First-principles data

According to optB88-vdW//rev-vdW-DF2, the elementary step CCHCHCHCCHC* + O* → CCHCCHCHCC* + OH* on Ru(10$\bar{1}$1) (remark: not checked against measurements) has a surface reaction energy ΔE, each adsorbate in its own cell of 0.70 eV.

At the PBE0-D3(BJ) level, the gas-phase reaction InH3 + H2S → InH2(SH) + H2 (remark: not checked against measurements; the barrier from the reactants' complex may be much higher) shows a single-step enthalpy barrier at 298 K from separated reactants of 15.6 kJ mol⁻¹ and a ΔS$_{act}$ at 298 K, 1 bar (one step, reactants at infinite separation) of -127 J/(mol K).

According to r²SCAN+rVV10//rev-vdW-DF2, the reaction Rh(cod)* → Rh* + cod* on Rh(111) (cod: 1,5-cyclooctadiene) (remark: this method puts whole depositions too far uphill; the slab's lower magnetic state isn't used) has a surface reaction energy ΔE, each adsorbate in its own cell of 0.78 eV.

According to HSE06 on r²SCAN geometries, a Zn atom (bonded to 5 O; 3.50 Å from the defect) at an O vacancy holding one H (charge +1; as H on metal; the missing O was bonded to 2 In, 1 Ga and 1 Zn; nearest metals Ga at 1.8 Å, In at 2.2 Å, In at 2.6 Å, Zn at 3.6 Å and Zn at 3.7 Å) in InGaZnO$_{4}$ in a low-density amorphous state at 5.53 g/cm³ (remark: such values missed their lab check; a learned potential made the glass; includes a lasting rearrangement of the glass; the sign means little, as η is near 1) has a ⁶⁷Zn quadrupolar coupling constant C_Q of -19.1 MHz.

At the RPBE on rev-vdW-DF2 geometries level, 1H-NbS$_{2}$ monolayer, free-standing, with one top-side S point vacancy and one Pd atom (remark: not checked against measurements; from below, a trap on the path costs more to leave) shows a penetration barrier from above, relative to the landing site of 1.89 eV and an E$_{a}$ for penetration of the sheet from below, from the landing site of 1.51 eV.

At the transition-state theory on rev-vdW-DF2//r²SCAN+rVV10 level, the reaction C7H18NO2Si* + H* → C3H9N + C4H10O2Si* at a full inhibitor layer of (3-aminopropyl)triethoxysilane (bound by APTES + H* → SiC7H18NO2* + C2H6O; 1.4 per nm²) on a-SiO$_{2}$ slab with 4.1 surface OH per nm² (simulation cell cross-section 1.45 nm²) (remark: r2SCAN+rVV10 missed its lab check on layers' densities and losses; a higher saddle may lie on the way; one patch of a glass that a learned potential made; the saddle covers only part of the step; the slab has a lower form) shows an Arrhenius activation energy in the forward direction at 250 °C of 2.38 eV, a lg(k$_{forward}$/s⁻¹) at 250 °C of -8.8 and a log10 of the reverse rate constant in s⁻¹ at 250 °C of -4.4.

At the PBE0-D3(BJ) level, gaseous RuI4 shows an energy of the quintet relative to the singlet of 21.3 kJ/mol and a singlet–triplet splitting, E$_{T}$ − E$_{S}$ of 23.7 kJ mol⁻¹.

According to ωB97M-V//ωB97X-D3(BJ), gas-phase Cl⁺ formation via e⁻ + ZnCl → Zn + Cl⁺ + 2e⁻ (remark: not checked against measurements) has a reaction threshold energy from thermochemistry at 0 K of 15.11 eV.

According to LDA, wurtzite-structure GaN with 58.3% of its cation sites occupied by Sc (no applied stress, one quasirandom Sc$_{28}$Ga$_{20}$N$_{48}$ supercell, single-domain homogeneous reversal by way of the h-BN-type structure) has a half of the polarisation reversal 2P_s along the c-axis of 62.1 μC cm⁻².

At the RPBE//rev-vdW-DF2 level, PtF$_{2}$ adspecies on the Si-terminated (011) surface of PtSi (cell axes b < a < c) (remark: the same calculation in rev-vdW-DF2 missed its lab check on binding energies; some starts fell apart, so it may be short-lived) shows a ΔG$_{ads}$ (harmonic approximation, 200 °C, 10 Pa) of -1.53 eV, a ΔG$_{ads}$ (harmonic approximation, 300 °C, 10 Pa) of -1.30 eV and a ΔG$_{ads}$ (harmonic approximation, 400 °C, 10 Pa) of -1.06 eV.

According to PBEsol on HSE06 geometries, F substituting for O (F$_\text{O}$) in monoclinic HfO$_{2}$ [No. 14] (charge 0, spin 1/2, on the O site with 3 Hf at a mean 2.08 Å, about C1 symmetry, nucleus: F with 3 Hf at 2.18 to 2.26 Å and 1 O at 2.48 Å, part of the defect, 2.21 Å from the atom with the most spin) (remark: in a test radical the isotropic part was over 25% off the all-electron value) has an isotropic ¹⁹F hyperfine coupling constant of 8.22 MHz and a ¹⁹F dipolar hyperfine coupling T (A∥ = A$_{iso}$ + 2T) of 4.55 MHz.

At the r²SCAN level, Si on Y's site next to a vacancy of O in cubic Y2O3 [Ia-3] (in its lowest form at each charge) (remark: not checked against measurements) shows a lowest principal value of the force dipole tensor at defect charge q = +3, Fermi level at the top of the valence band (positive when it dilates the crystal) of -14.8 eV, an intermediate principal component of the defect elastic dipole in charge state +3, Fermi energy at the valence-band maximum, positive for a defect that expands the host of -7.8 eV and a largest elastic dipole eigenvalue at charge +3, Fermi energy at the valence-band maximum (positive if the lattice expands) of -3.3 eV.

At the optB88-vdW//rev-vdW-DF2 level, AlH(N(CH$_{3}$)$_{3}$)* → AlH* + N(CH$_{3}$)$_{3}$* on the Co(0001) surface (remark: this method puts whole depositions too far uphill) shows a surface reaction energy ΔE, each adsorbate in its own cell of 0.24 eV.

According to HSE06-D3(BJ)//r²SCAN+rVV10, the reaction Si-H* + SiMe3Cl → Si-SiMe3* + HCl (ligand exchange on a hydrogen-ended surface) on Si(100)-(2×1)-H with singly H-terminated dimer atoms (periodic surface cell, 1.18 nm²) (remark: not checked against measurements) has an activation energy from the adsorbed state of 1.83 eV, a TS energy vs. separated reactants of 1.40 eV, an energy barrier of the reverse surface reaction, from adsorbed products of 0.85 eV and an overall barrier height, largest energy difference between any state and a later, higher one, counting desorption of 1.83 eV.

According to r²SCAN+rVV10, tetragonal (P42/nmc) HfO2 with Eu on 12.5% of the cation sites and compensating vacancies on 3.12% of the O sites (stress-free, one quasi-random Hf28Eu4O62 cell) (remark: this method missed its lab check; the tetragonal cell is distorted, and is tetragonal only on average) has an average clamped static dielectric constant of 29.6, a smallest principal value of ε$_{r}$^S (static) of 26.5, a middle eigenvalue of the static dielectric tensor at fixed strain of 28.1 and a maximum principal value of the clamped static dielectric tensor (constant strain) of 34.3.

At the harmonic transition-state theory on rev-vdW-DF2 level, RuH(PF$_{3}$)$_{4}$(ads) → RuH(PF$_{3}$)$_{3}$(ads) + PF$_{3}$(ads) on RuAl(100) with Al termination (remark: this method missed its lab check on barriers) shows a log10(k$_{f}$/s⁻¹) at 200 °C of 1.8, a log10(k$_{f}$/s⁻¹) at 300 °C of 3.7 and a log10(k$_{f}$/s⁻¹) at 400 °C of 5.1.